DFT results

Bi₂IrTi₆ (P-62m)
functional: DFT (r2SCAN)
resistivity times mean free path along worst axis: 73.1 ×10⁻¹⁶ Ω m²